Computed values

Calculations on SrSnO3/YInO3 on SrSnO3(001) with a dielectric-dependent hybrid + SOC yield a VBO (first layer relative to the second layer) of -0.803 eV, a theoretical energy gap of the first layer of 4.281 eV and a theoretical energy gap of the second layer of 4.747 eV.

With r²SCAN+rVV10, we obtain for MAX-phase Ti$_{2}$GaN(0001)/cubic PrH$_{2}$(111) a work of interfacial separation of 2.54 J m⁻², a shortest interfacial contact distance of 1.96 angstrom and a contact potential V$_{c}$ of 1.97 eV.

With r²SCAN+rVV10 with HSE06 band edges, we obtain for tetragonal Na$_{2}$HgO$_{2}$(001) on top of wurtz-stannite Cu$_{2}$MgSiSe$_{4}$(110) a VBO (film relative to the substrate) of -0.71 eV and a CBO (film relative to the substrate) of -0.04 eV.

Calculations on TaSi$_{2}$ on top of InGaP$_{2}$(110) with r²SCAN yield a γ$_{int}$ of 1.46 J m⁻².